Calculated properties

## RbO2, (100) film, about 10 Å thick, with K for the outermost Rb
r²SCAN results
E<sub>vac</sub> − E<sub>F</sub>: 4.27 eV

## copper(II) bromide [#12], two-dimensional (2D) nanosheet, 1 ML
LDA results
E<sub>vac</sub> − E<sub>F</sub>: 6.25 eV

## Cr<sub>2</sub>CoB<sub>2</sub>(1 0 1) [#127], 9.1 Å thick film
HSE06 results
E<sub>vac</sub> − E<sub>F</sub>: 3.95 eV

## AuSn2Bi [R3m], (11-20) surface, 4.3 Å film
MVS results
E<sub>vac</sub> − E<sub>F</sub>: 4.73 eV

## Ti<sub>3</sub>W(0 0 1) [#63], 6.6 Å thick film
r2SCAN+SOC results
E<sub>vac</sub> − E<sub>F</sub>: 4.48 eV

## TaNiSi(11-20) [#166], 5.8 Å thick film
r2SCAN+rVV10 results
E<sub>vac</sub> − E<sub>F</sub>: 4.44 eV

## MgYSc [P4/nmm], (100) surface, 5.0 Å film
optB88-vdW results
E<sub>vac</sub> − E<sub>F</sub>: 2.51 eV

## MgZr<sub>2</sub>, (10-11) thin film, about 14 Å thick, with cadmium in place of the outermost magnesium
WC results
E<sub>vac</sub> − E<sub>F</sub>: 3.50 eV

## Fe<sub>2</sub>PtPd(1 1 0) [#123], 7.6 Å thick film
r²SCAN results
E<sub>vac</sub> − E<sub>F</sub>: 4.72 eV

## Ba4SrZn5 [P4/mmm], (110) surface, 11.2 Å film
HSE06 results
E<sub>vac</sub> − E<sub>F</sub>: 2.52 eV

## Ba<sub>3</sub>Ag<sub>2</sub>Sn<sub>2</sub>(0 1 0) [#12], 4.9 Å thick film
r2SCAN+SOC results
E<sub>vac</sub> − E<sub>F</sub>: 1.61 eV

## Mo2SiGe3 [Cm], (010) surface, 4.9 Å film
LDA results
E<sub>vac</sub> − E<sub>F</sub>: 4.85 eV

## La<sub>6</sub>ZnIn(1 0 0) [#139], 10.6 Å thick film
r²SCAN results
E<sub>vac</sub> − E<sub>F</sub>: 2.94 eV

## CuAsTe3 [Cmc21], (010) surface, 9.3 Å film
LDA results
remark: doubtful
E<sub>vac</sub> − E<sub>F</sub>: 4.42 eV

## TaVMoC<sub>2</sub>(11-20) [#160], 4.5 Å thick film
r2SCAN+SOC results
E<sub>vac</sub> − E<sub>F</sub>: 3.79 eV

## CaPdMnGe2 [I-4m2], (100) surface, 4.1 Å film
r²SCAN results
E<sub>vac</sub> − E<sub>F</sub>: 3.52 eV

## Ru<sub>2</sub>CoAl<sub>3</sub>(1 0 1) [#123], 13.9 Å thick film
r²SCAN results
E<sub>vac</sub> − E<sub>F</sub>: 4.13 eV

## Y<sub>4</sub>SiGeS<sub>2</sub>(1 0 0) [#119], 8.5 Å thick film
PBEsol results
E<sub>vac</sub> − E<sub>F</sub>: 3.68 eV

## Ni<sub>3</sub>Sn(1 0 0) [#139], 5.6 Å thick film
r2SCAN+rVV10 results
E<sub>vac</sub> − E<sub>F</sub>: 4.69 eV

## Ta<sub>2</sub>CN(1 1 0) [#36], 12.4 Å thick film
r²SCAN results
E<sub>vac</sub> − E<sub>F</sub>: 2.95 eV

## ZrTi<sub>2</sub>Nb<sub>6</sub>(1 1 0) [#12], 8.3 Å thick film
HSE06 results
E<sub>vac</sub> − E<sub>F</sub>: 3.70 eV

## Hf<sub>2</sub>Co<sub>2</sub>In, (100) thin film, roughly 7 angstroms thick, using the ordered phase's crystallographic axes
HSE06 results
E<sub>vac</sub> − E<sub>F</sub>: 3.58 eV

## PtZn<sub>3</sub>(1 0 0) [#59], 6.5 Å thick film
HSE06 results
remark: doubtful
E<sub>vac</sub> − E<sub>F</sub>: 4.64 eV

## Hf<sub>2</sub>IrCo<sub>2</sub>(1 0 1) [#127], 9.1 Å thick film
r²SCAN results
E<sub>vac</sub> − E<sub>F</sub>: 3.71 eV